Calculated properties

When the reaction CH2CH* + O* → CH2C* + OH* on Mo(111) is calculated with r2SCAN+rVV10//rev-vdW-DF2 (remark: the same calculation in rev-vdW-DF2 missed its lab check), the ETS − EIS, with the reactants adsorbed separately as the initial state is 0.91 eV. When an O atom (bonded to 1 In and 2 Ga at 1.86 to 2.22 Å) in amorphous phase of InGaZnO4 (270 K/ps quench) (defect-free quenched configuration #7) is calculated with HSE06 on r2SCAN geometries (remark: such values missed their lab check; a learned potential made the glass), the NQCC C_Q for ¹⁷O is 5.74 MHz. We ran r2SCAN-D4//ωB97X-D3(BJ) on the gas-phase dissociative ionization e⁻ + Ge(allyl)2 → Ge(allyl) + allyl⁺ + 2 e⁻ (remark: not checked against measurements) and found that its thermodynamic threshold (T = 0 K) is 10.08 eV. When C diffusion along the coincidence interface of Rh(111) with β-Si3N4(0001) (matched at 25:3 surface cells, rotated by 30°, Si3N4 strained by 2% and 2%) is calculated with PBEsol (remark: the same calculation in r2SCAN missed its lab check; an idealized interface), the activation energy Q for diffusion parallel to [-101], incl. any defect formation is 1.69 eV, the activation energy Q for diffusion parallel to [1-21], incl. any defect formation is 1.69 eV, the activation energy in the easiest direction minus the bulk value is -0.13 eV and the activation energy in the easiest direction minus the bulk value, plus the segregation energy is -0.99 eV. When the reaction HfCl4 → HfCl3* + Cl* (dissociative adsorption) on non-crystalline HfO2 with an adsorbate-free surface (1.19 nm² supercell) is calculated with r2SCAN+rVV10 (remark: one patch of a glass that a learned potential made), the ε_HOMO of the starting slab relative to the vacuum level is -7.09 eV, the lowest unoccupied eigenvalue of the slab prior to the step (E_vac = 0) is -2.84 eV and the change in outward dipole moment per cell from the initial surface to the transition state is -0.52 e Å. When tricarbonyl(2,3-dimethylbutadiene)ruthenium adsorbed on a full inhibitor layer of (dimethylamino)trimethylsilane (bound by SiMe3(NMe2) + H* → SiC3H9* + C2H7N; 2.8 per nm²), less one molecule per cell, on amorphous SiO2 with 4.1 OH per nm² (1.45 nm² cell, gas at 10 Pa) is calculated with transition-state theory on r2SCAN+rVV10 (remark: not checked against measurements; one patch of a glass that a learned potential made; the slab has a lower form; with estimated vibrations), the lg θeq for molecular adsorption at 250 °C, with no reactions considered is -9.1. We ran r2SCAN-D4//ωB97X-D3(BJ) on gaseous SnCl3(NEtMe) (name: trichloro(ethylmethylamido)tin) (remark: not checked against measurements) and found that its IE_v is 8.65 eV, its vertical first electron affinity is 0.58 eV, its adiabatic electron affinity (EA_a) is 2.10 eV and its vertical detachment energy (VDE) of the anion is 3.12 eV. When an O atom (bonded to 1 In and 2 Ga at 1.89 to 2.06 Å) in amorphous phase of In-Ga-Zn-O with 2:1:1 cation stoichiometry (defect-free quenched configuration #5) is calculated with HSE06 on r2SCAN geometries (remark: such values missed their lab check; a learned potential made the glass), the NQCC C_Q for ¹⁷O is 5.10 MHz. When Rh(cyclo[CCH2CH2CHCHCH2CH2CH])Cp adsorbed on Rh(211) is calculated with rev-vdW-DF2 (remark: some starts fell apart, so it may be short-lived), the q_ads (Bader) is -0.24 e, the work function change upon adsorption at one adsorbate per 1.78 nm² is -0.97 eV and the highest unscaled harmonic adsorbate frequency ω_max is 3109 cm⁻¹. We ran HSE06 ΔSCF on r2SCAN+rVV10 geometries on a C atom (in C9H24HfN3; bonded to 3 H and N; one of 3 alike) of the adsorbed product of the step O-H* + Hf(NEtMe)4 → O-Hf(NEtMe)3* + HNEtMe on Si(100)-(2×1) with every dimer capped by one OH and one H, the OH groups aligned on one side of the row (at a coverage of 0.85/nm²) (remark: not checked against measurements; the product may have lower forms) and found that its ΔBE(C 1s) relative to C bonded to 3 H and 1 N in Hf(NEtMe)4(g) is -0.23 eV. When an O atom (bonded to 3 In and 1 Zn; 3.28 Å from the defect) at interstitial H (charge +1; as a hydroxyl; nearest metals In at 2.3 Å, In at 2.5 Å, In at 2.6 Å, Ga at 2.6 Å and In at 3.2 Å) in amorphous In-Ga-Zn oxide (In:Ga:Zn = 5:1:3) is calculated with HSE06 on r2SCAN geometries (remark: such values missed their lab check; a learned potential made the glass), the NQCC C_Q for ¹⁷O is -1.70 MHz. When a substitutional Al impurity at the Si site (AlSi) in β-Si3N4 (space group #176) (in the q = -1 charge state) is calculated with r2SCAN, the nearest-neighbor Al–N distance (4 N atoms) is 1.83 angstrom and the Al–N stretching force constant for the 4 nearest N neighbors is 12.9 eV/Å².